Calculated properties

formula & symmetry & method & atomic volume [Å³/atom] \\
\hline
Ag$_7$Nb$_8$O$_{24}$ & R3 & DFT (r2SCAN) & 12.4 \\
C$_{14}$Lu$_3$Zr$_{13}$ & Pm$\bar{3}$m & DFT (r2SCAN) & 14.2 \\
CuGe$_2$Hf$_2$PS & P4/nmm & DFT (r2SCAN) & 16.2 \\
Cu$_3$InO$_6$Sc$_2$ & P6$_3$/mcm & DFT (r2SCAN) & 13.1 \\